Simulation summary

At the DFT-PBEsol level, a neutral gallium-on-aluminum antisite defect (8-fold site) in Al2Au3Ga (space group P21/m) (24-site supercell) shows an electronic density of states near the Fermi level (within about 0.4 eV) of 0.267 states/eV per atom.
According to optPBE-vdW, Co3Ni (space group P-6m2) has an electronic density of states near the Fermi level (within about 0.4 eV) of 1.061 states/eV per atom, a spin polarization ratio near the Fermi energy of -54.95 % and a largest atomic spin magnetic moment of 1.553 μB.
At the DFT-HSE06 level, a neutral Sr vacancy in SrNiSnGe2 (space group I4mm) (25-atom cell) shows an electronic density of states near the Fermi level (within about 0.4 eV) of 0.325 states/eV per atom.
According to DFT-r2SCAN, L12 AgPt3 has an electronic density of states near the Fermi level (within about 0.4 eV) of 0.827 states/eV per atom.